{"formula": "BeSe2", "sg": "Pa-3", "case": "under 2 GPa", "xc": "DFT (r2SCAN)", "ΔH relative to Pnnm [meV per atom]": -28.55}